compound, space group, system, method, work function [eV]
ErPt, Pnma, (101) surface, DFT-r2SCAN, 2.80
IrNbGe(210) surface, Pnma, -, DFT-r2SCAN, 4.63
Ba3Al2Ge2, Immm, (010) surface, r²SCAN+rVV10, 1.82
TiSiSe(103) surface, Pnma, -, r²SCAN+rVV10, 4.79
L12 Nb₃Si(211) surface, -, -, DFT-r2SCAN, 4.24
Sn₂Nb(011) surface, Fddd, -, r²SCAN+rVV10, 4.24
Al₂PtLi(111) surface, Fm3̄m, -, DFT-r2SCAN, 3.35
TiSe₂(0001) surface, P3̄m1, -, DFT-PBE, 5.35